Relaxed structures from a DFT study of Ta on Si's site at the Si core of the 90° Shockley partial in SiC (F-43m)

They can include metastable forms and reference structures, such as a clean host or a free molecule. Learned potentials proposed many of the starting structures, and made any amorphous part.

The defect in the dipole's cell (C288Si287Ta, net moment 1 μB), relaxed in r2SCAN:
576
Lattice="15.0888 -15.1411 0.0158 16.9147 15.1411 -0.0209 0 0 12.3218" pbc="T T T"
C 12.054 -10.418 0.011
Si 13.836 -9.78 0.009
C 8.446 -7.88 0.019
C 13.826 -7.885 0.007
Si 15.61 -7.254 0.005
C 15.65 -5.364 0.005
C 20.929 -5.379 0.005
Si 22.701 -4.787 0.022
Si 6.598 -4.685 0.018
Si 17.437 -4.732 0.002
C 22.755 -2.901 0.023
C 27.843 -2.919 0.008
C 6.414 -2.794 0.044
C 12.223 -2.828 0.002
C 17.547 -2.843 0
Si 2.859 -2.191 0.017
Si 14.054 -2.2 0.003
C 2.602 -0.303 0.031
C 14.3 -0.315 0.003
Si 0.799 0.323 0.004
Si 5.982 0.422 -0.002
C 16.279 2.212 -0.003
C 27.265 2.157 0.006
Si 18.08 2.844 -0.006
Si 29.041 2.828 -0.006
Si 12.819 2.89 -0.004
C 18.153 4.734 0.001
C 23.549 4.684 0.03
C 12.863 4.758 0.003
Si 25.352 5.331 0.006
Si 14.627 5.374 0.002
Si 19.949 5.356 0.006
C 9.338 7.239 -0.004
C 14.634 7.252 0.006
C 19.965 7.254 0.004
Si 11.102 7.849 0.019
Si 16.398 7.886 0
Si 21.754 7.889 0.01
C 11.08 9.712 0.047
C 16.359 9.773 -0.003
C 21.727 9.79 0.002
Si 12.825 10.353 0.006
Si 18.123 10.409 -0.005
C 18.019 12.299 -0.012
Si 14.466 12.906 -0.016
Si 10.908 0.474 0.123
Si 23.544 2.758 0.066
Si 24.524 -2.325 0.17
C 25.056 -0.501 0.607
Si 8.792 0.473 1.136
C 26.589 -0.495 1.317
C 13.048 -12.937 1.547
C 14.736 -10.407 1.549
C 20.023 -10.354 1.532
Si 16.503 -9.77 1.547
C 11.134 -7.893 1.55
C 16.492 -7.883 1.545
C 21.775 -7.88 1.536
Si 12.934 -7.258 1.549
Si 23.545 -7.295 1.549
Si 18.262 -7.247 1.543
C 12.975 -5.357 1.55
C 18.295 -5.367 1.543
Si 20.07 -4.752 1.544
Si 9.396 -4.711 1.535
Si 14.781 -4.73 1.547
C 20.154 -2.868 1.539
C 14.894 -2.838 1.55
Si 16.707 -2.203 1.54
C 22.174 -0.381 1.489
C 16.942 -0.317 1.526
Si 18.765 0.313 1.498
Si 30.167 0.31 1.512
C 3.247 2.237 1.534
C 13.645 2.216 1.539
C 18.962 2.201 1.528
C 8.445 2.309 1.462
Si 15.424 2.848 1.539
Si 20.795 2.806 1.534
Si 4.965 2.923 1.518
Si 10.194 2.937 1.52
C 15.493 4.735 1.542
C 20.846 4.711 1.544
C 26.243 4.666 1.54
C 10.217 4.788 1.534
Si 6.693 5.404 1.505
Si 11.986 5.376 1.542
Si 17.273 5.368 1.541
C 17.288 7.258 1.542
Si 13.745 7.87 1.547
Si 19.069 7.892 1.542
C 13.711 9.747 1.549
C 19.036 9.787 1.539
Si 15.459 10.393 1.538
Si 20.813 10.436 1.542
C 15.364 12.279 1.526
Si 17.1 12.93 1.527
C 16.879 14.821 1.52
Si 14.809 -12.296 1.551
Si 11.132 -9.808 1.553
Si 7.545 -7.232 1.562
C 23.543 -5.447 1.558
C 7.555 -5.298 1.553
Si 25.292 -4.84 1.625
C 3.79 -2.808 1.575
C 9.529 -2.816 1.569
Si 21.928 -2.272 1.553
Si 26.964 -2.331 1.555
Si 11.387 -2.17 1.553
Si 5.561 -2.126 1.587
C 11.753 -0.307 1.587
C 5.312 -0.237 1.607
Si 13.501 0.325 1.557
Si 3.461 0.352 1.566
Si 26.267 2.727 1.553
Si 22.654 5.33 1.569
C 11.987 7.239 1.555
C 22.667 7.253 1.552
C 25.263 -2.997 1.715
C 24.383 2.108 1.657
Si 23.921 0.232 1.869
C 9.086 -0.287 2.891
C 29.273 -0.338 3.012
Si 21.343 0.27 3.019
Si 27.398 0.263 2.964
Si 7.575 2.946 3.008
C 7.576 4.801 3.038
C 15.708 -12.926 3.09
Si 17.456 -12.282 3.093
C 12.05 -10.426 3.09
C 17.391 -10.399 3.087
Si 13.833 -9.785 3.088
Si 19.144 -9.753 3.081
C 8.444 -7.887 3.1
C 13.826 -7.89 3.087
C 19.13 -7.883 3.082
Si 15.61 -7.257 3.085
Si 20.895 -7.272 3.078
Si 10.246 -7.249 3.095
C 15.652 -5.367 3.085
C 20.905 -5.415 3.084
C 10.276 -5.336 3.094
Si 22.671 -4.846 3.091
Si 12.097 -4.715 3.095
Si 17.437 -4.733 3.083
Si 6.652 -4.634 3.096
C 22.679 -3.02 3.089
C 27.845 -2.905 3.103
C 12.205 -2.815 3.114
C 17.544 -2.846 3.08
C 6.644 -2.664 3.093
Si 2.846 -2.196 3.1
Si 14.048 -2.195 3.098
Si 19.332 -2.222 3.077
Si 8.627 -2.115 3.05
C 2.61 -0.304 3.09
C 14.301 -0.31 3.11
C 19.55 -0.334 3.056
Si 0.812 0.324 3.073
Si 10.859 0.343 3.086
Si 16.108 0.324 3.084
C 11.012 2.232 3.057
C 16.285 2.212 3.077
C 21.659 2.158 3.097
C 27.24 2.162 3.066
C 5.815 2.361 3.064
Si 18.087 2.842 3.073
Si 29.03 2.816 3.061
Si 12.787 2.851 3.074
C 12.844 4.732 3.082
C 18.159 4.736 3.078
C 23.545 4.682 3.13
Si 25.352 5.326 3.088
Si 9.34 5.396 3.07
Si 14.616 5.361 3.081
Si 19.956 5.36 3.083
C 9.337 7.249 3.08
C 14.627 7.242 3.085
C 19.976 7.266 3.081
Si 11.106 7.844 3.101
Si 16.394 7.881 3.082
Si 21.771 7.908 3.087
C 11.09 9.696 3.129
C 16.356 9.768 3.078
C 21.762 9.833 3.079
Si 12.825 10.355 3.095
Si 18.119 10.407 3.077
C 18.011 12.296 3.072
Si 14.46 12.915 3.058
Si 6.002 0.511 3.208
Si 23.532 2.758 3.186
Si 24.358 -2.349 3.267
C 23.846 -0.514 3.731
Si 8.099 0.51 4.245
C 22.307 -0.501 4.404
C 26.731 -0.382 4.549
C 8.433 2.319 4.545
C 13.034 -12.941 4.623
Si 14.803 -12.302 4.628
C 14.732 -10.411 4.629
C 20.025 -10.359 4.628
Si 11.151 -9.789 4.633
Si 16.501 -9.773 4.627
C 11.147 -7.886 4.631
C 16.489 -7.887 4.625
C 21.777 -7.879 4.619
Si 12.941 -7.255 4.628
Si 18.259 -7.252 4.622
Si 23.546 -7.285 4.636
Si 7.545 -7.231 4.639
C 12.984 -5.36 4.627
C 18.291 -5.374 4.623
C 23.544 -5.43 4.644
C 7.552 -5.299 4.636
Si 20.064 -4.765 4.621
Si 9.372 -4.673 4.632
Si 14.786 -4.732 4.626
C 20.141 -2.891 4.62
C 3.803 -2.828 4.629
C 14.905 -2.844 4.628
C 9.412 -2.743 4.641
Si 21.911 -2.328 4.611
Si 26.958 -2.274 4.633
Si 16.711 -2.204 4.622
Si 5.573 -2.141 4.633
C 16.944 -0.318 4.62
Si 3.41 0.338 4.645
Si 13.438 0.338 4.644
Si 18.746 0.316 4.602
Si 30.146 0.307 4.571
C 3.248 2.232 4.62
C 13.635 2.219 4.619
C 18.95 2.206 4.616
Si 15.422 2.846 4.616
Si 20.776 2.821 4.621
Si 26.337 2.806 4.639
Si 4.973 2.914 4.617
Si 10.191 2.898 4.594
C 15.492 4.734 4.62
C 20.839 4.722 4.628
C 26.279 4.71 4.624
C 10.213 4.764 4.606
Si 6.696 5.401 4.59
Si 11.981 5.367 4.624
Si 17.274 5.365 4.619
C 11.985 7.233 4.637
C 17.288 7.256 4.621
C 22.665 7.261 4.632
Si 13.745 7.865 4.627
Si 19.069 7.888 4.621
C 13.714 9.739 4.628
C 19.035 9.781 4.616
Si 15.459 10.395 4.617
Si 20.813 10.425 4.617
C 15.362 12.284 4.605
Si 17.1 12.931 4.607
C 16.88 14.823 4.585
Si 25.3 -4.829 4.683
C 25.277 -2.976 4.74
Si 11.311 -2.159 4.655
C 5.157 -0.278 4.676
C 11.575 -0.273 4.69
C 24.556 2.141 4.742
Si 22.647 5.343 4.65
Si 24.987 0.258 4.955
C 7.82 -0.284 5.958
Si 21.516 0.261 6.048
Si 8.323 -2.138 6.097
C 19.639 -0.336 6.101
C 29.355 -0.341 6.127
Si 27.563 0.262 6.082
C 21.691 2.16 6.138
C 5.868 2.26 6.141
Si 7.583 2.936 6.096
C 7.575 4.791 6.124
Si 9.342 5.385 6.145
C 18.026 12.299 6.149
Si 14.465 12.906 6.145
C 15.703 -12.927 6.17
Si 17.452 -12.283 6.17
C 12.055 -10.421 6.173
C 17.391 -10.396 6.166
Si 13.836 -9.782 6.171
Si 19.144 -9.739 6.16
C 8.445 -7.88 6.18
C 13.828 -7.888 6.168
C 19.136 -7.866 6.161
Si 15.612 -7.256 6.166
Si 20.906 -7.252 6.159
Si 10.247 -7.247 6.168
C 15.654 -5.366 6.166
C 20.929 -5.38 6.165
C 10.281 -5.334 6.156
Si 22.701 -4.787 6.182
Si 6.602 -4.692 6.177
Si 12.101 -4.721 6.164
Si 17.44 -4.732 6.163
C 22.755 -2.901 6.184
C 27.841 -2.919 6.169
C 6.525 -2.801 6.175
C 12.211 -2.828 6.161
C 17.552 -2.844 6.16
Si 2.87 -2.193 6.176
Si 14.049 -2.199 6.162
Si 19.346 -2.219 6.152
C 2.606 -0.307 6.19
C 14.298 -0.315 6.162
Si 0.802 0.322 6.164
Si 16.097 0.324 6.15
Si 6.043 0.365 6.172
C 16.279 2.212 6.157
C 27.265 2.156 6.167
C 11.07 2.344 6.15
Si 18.081 2.844 6.155
Si 23.544 2.758 6.227
Si 29.041 2.825 6.155
Si 12.823 2.896 6.159
C 18.153 4.735 6.162
C 23.549 4.685 6.191
C 12.866 4.762 6.165
Si 25.352 5.332 6.167
Si 14.628 5.377 6.163
Si 19.95 5.357 6.166
C 9.339 7.24 6.156
C 14.635 7.254 6.167
C 19.967 7.255 6.165
Si 11.103 7.849 6.179
Si 16.399 7.887 6.161
Si 21.756 7.891 6.17
C 11.08 9.712 6.208
C 16.361 9.774 6.158
C 21.731 9.793 6.161
Si 12.825 10.353 6.167
Si 18.125 10.41 6.156
Si 24.524 -2.325 6.331
Si 10.914 0.498 6.295
C 25.056 -0.501 6.768
Si 8.812 0.509 7.319
C 26.588 -0.495 7.478
C 9.422 -2.733 7.599
C 22.174 -0.38 7.65
C 8.444 2.322 7.621
C 13.048 -12.938 7.708
Si 14.809 -12.296 7.71
C 14.737 -10.408 7.709
C 20.025 -10.361 7.687
Si 11.133 -9.809 7.713
Si 16.504 -9.77 7.706
C 11.137 -7.895 7.707
C 16.493 -7.884 7.705
C 21.774 -7.878 7.695
Si 12.936 -7.259 7.708
Si 23.545 -7.294 7.709
Si 7.547 -7.227 7.723
Si 18.262 -7.247 7.703
C 12.979 -5.359 7.705
C 18.296 -5.367 7.703
C 23.542 -5.446 7.719
C 7.554 -5.292 7.713
Si 20.071 -4.752 7.705
Si 9.376 -4.665 7.67
Si 14.783 -4.731 7.705
C 20.155 -2.868 7.7
C 3.822 -2.81 7.722
C 14.901 -2.839 7.702
Si 21.928 -2.271 7.714
Si 26.963 -2.331 7.717
Si 11.358 -2.154 7.685
Si 16.711 -2.203 7.696
Si 5.609 -2.138 7.736
C 11.759 -0.3 7.747
C 16.943 -0.316 7.684
Si 3.466 0.346 7.719
Si 13.505 0.327 7.718
Si 18.766 0.313 7.658
Si 30.167 0.31 7.672
C 3.253 2.232 7.691
C 13.648 2.219 7.7
C 18.963 2.202 7.688
Si 26.267 2.727 7.714
Si 15.426 2.85 7.7
Si 20.796 2.807 7.694
Si 4.973 2.911 7.671
Si 10.197 2.946 7.682
C 15.495 4.737 7.702
C 20.847 4.712 7.705
C 26.244 4.667 7.701
C 10.217 4.794 7.697
Si 22.655 5.332 7.73
Si 6.692 5.407 7.663
Si 11.988 5.379 7.704
Si 17.275 5.369 7.702
C 11.987 7.241 7.717
C 17.29 7.26 7.703
C 22.669 7.257 7.713
Si 13.746 7.871 7.708
Si 19.071 7.893 7.703
C 13.712 9.748 7.71
C 19.04 9.789 7.699
Si 15.46 10.394 7.698
Si 20.82 10.434 7.7
C 15.365 12.279 7.686
Si 17.102 12.93 7.685
C 16.878 14.821 7.678
Si 25.291 -4.84 7.786
C 5.319 -0.253 7.763
C 24.383 2.108 7.818
C 25.263 -2.997 7.876
Si 23.921 0.233 8.031
C 9.091 -0.265 9.052
Si 27.398 0.263 9.125
C 15.707 -12.926 9.248
Si 17.455 -12.282 9.249
C 17.391 -10.399 9.245
Si 13.834 -9.785 9.248
Si 19.144 -9.753 9.237
C 13.827 -7.89 9.247
C 19.13 -7.882 9.241
Si 15.611 -7.256 9.245
Si 20.895 -7.272 9.239
Si 10.245 -7.242 9.242
C 15.653 -5.367 9.244
C 20.905 -5.415 9.245
C 10.275 -5.321 9.223
Si 12.1 -4.711 9.243
Si 17.437 -4.733 9.243
C 12.215 -2.814 9.238
C 17.544 -2.846 9.24
Si 2.854 -2.195 9.25
Si 14.054 -2.194 9.242
Si 19.332 -2.222 9.237
Si 8.628 -2.094 9.162
C 2.606 -0.304 9.241
C 19.55 -0.333 9.216
C 29.273 -0.338 9.172
Si 0.81 0.324 9.229
Si 10.87 0.349 9.249
Si 16.112 0.325 9.244
Si 21.343 0.27 9.179
C 11.014 2.237 9.218
C 16.288 2.213 9.237
C 27.241 2.162 9.226
C 5.81 2.366 9.225
Si 18.089 2.843 9.234
Si 29.03 2.816 9.222
Si 12.79 2.854 9.235
Si 7.568 2.961 9.164
C 12.845 4.734 9.243
C 18.16 4.737 9.239
C 7.574 4.811 9.197
Si 25.353 5.329 9.249
Si 9.34 5.399 9.232
Si 14.618 5.362 9.242
Si 19.957 5.361 9.244
C 14.628 7.243 9.246
C 9.337 7.252 9.242
C 19.978 7.268 9.243
Si 16.395 7.882 9.242
Si 21.773 7.91 9.249
C 16.357 9.769 9.239
C 21.764 9.836 9.242
Si 18.121 10.407 9.237
C 18.016 12.296 9.226
Si 14.461 12.915 9.218
C 12.051 -10.426 9.25
C 8.445 -7.882 9.26
Si 22.671 -4.846 9.252
Si 6.656 -4.629 9.261
C 22.678 -3.019 9.25
C 27.845 -2.905 9.264
C 6.654 -2.658 9.27
C 14.308 -0.309 9.267
C 21.659 2.159 9.257
Si 23.533 2.759 9.347
C 23.546 4.684 9.291
Si 11.106 7.845 9.262
C 11.09 9.698 9.29
Si 12.825 10.356 9.256
Si 24.358 -2.348 9.428
Si 5.985 0.512 9.357
C 23.846 -0.514 9.892
Si 8.07 0.546 10.372
C 22.307 -0.501 10.565
C 9.534 -2.765 10.68
C 26.732 -0.382 10.71
Si 30.147 0.308 10.732
C 8.429 2.341 10.694
C 16.881 14.824 10.744
C 13.034 -12.94 10.784
Si 14.803 -12.301 10.788
C 14.733 -10.41 10.789
C 20.021 -10.35 10.786
Si 11.151 -9.786 10.791
Si 16.501 -9.772 10.787
C 11.145 -7.88 10.784
C 16.489 -7.886 10.786
C 21.776 -7.877 10.781
Si 12.94 -7.252 10.786
Si 18.259 -7.252 10.782
Si 23.546 -7.284 10.798
Si 7.547 -7.228 10.801
C 12.982 -5.356 10.782
C 18.29 -5.373 10.784
C 23.545 -5.429 10.805
C 7.559 -5.287 10.798
Si 20.063 -4.765 10.783
Si 25.301 -4.828 10.844
Si 9.39 -4.681 10.773
Si 14.785 -4.73 10.784
C 20.14 -2.891 10.781
C 3.787 -2.826 10.784
C 14.902 -2.842 10.783
Si 21.91 -2.328 10.772
Si 26.958 -2.274 10.794
Si 11.372 -2.157 10.786
Si 16.71 -2.203 10.781
Si 5.546 -2.128 10.8
C 5.132 -0.266 10.826
C 11.6 -0.273 10.842
C 16.945 -0.317 10.781
Si 3.393 0.343 10.799
Si 13.449 0.34 10.803
Si 18.746 0.317 10.763
C 3.239 2.236 10.779
C 13.639 2.221 10.779
C 18.95 2.207 10.778
Si 15.424 2.847 10.777
Si 20.776 2.822 10.782
Si 26.337 2.806 10.799
Si 4.96 2.929 10.774
Si 10.189 2.9 10.754
C 15.493 4.735 10.781
C 20.84 4.723 10.789
C 26.279 4.711 10.784
C 10.214 4.766 10.768
Si 22.648 5.344 10.812
Si 6.694 5.404 10.752
Si 11.982 5.368 10.786
Si 17.274 5.366 10.78
C 11.986 7.233 10.798
C 17.288 7.256 10.782
C 22.666 7.264 10.794
Si 13.746 7.865 10.788
Si 19.069 7.888 10.783
C 13.714 9.74 10.789
C 19.034 9.781 10.777
Si 15.459 10.395 10.778
Si 20.812 10.426 10.779
C 15.364 12.285 10.764
Si 17.102 12.932 10.764
C 25.278 -2.976 10.901
C 24.556 2.142 10.903
Si 24.988 0.259 11.116
C 7.713 -0.148 12.081
Si 21.516 0.261 12.209
Si 27.564 0.262 12.243
C 15.701 -12.926 12.331
Si 17.448 -12.28 12.332
C 17.39 -10.394 12.328
Si 19.142 -9.735 12.322
C 19.135 -7.864 12.323
Si 20.906 -7.252 12.321
Si 10.249 -7.249 12.325
C 10.287 -5.34 12.313
Si 12.105 -4.72 12.324
Si 19.343 -2.219 12.313
Ta 8.401 -2.107 12.279
C 19.638 -0.336 12.263
C 29.356 -0.341 12.288
Si 16.098 0.324 12.313
C 21.691 2.159 12.299
C 5.84 2.297 12.302
C 11.064 2.329 12.309
Si 7.577 2.931 12.26
C 7.574 4.79 12.287
Si 9.34 5.384 12.307
